Computed values

MnNb2O3 (P4/mmm) by DFT-PBEsol -> bulk modulus 240 GPa